* InGaZnO4 (amorphous, quench rate = 270 K/ps), O atom (neighbours Ga at 1.87 Å (which has 4 O), Ga at 1.94 Å (5 O), Zn at 1.99 Å (6 O), Ga at 2.17 Å (4 O); 2.43 Å from the defect) at interstitial H (charge -1; as H on metal; nearest metals Ga at 1.6 Å, Ga at 2.2 Å, In at 2.2 Å, Ga at 2.8 Å and Zn at 3.0 Å): r2SCAN (remark: such values missed their lab check; a learned potential made the glass; usually not the lowest form at this charge) ¹⁷O quadrupolar coupling constant C_Q -3.22 MHz, ηQ 0.82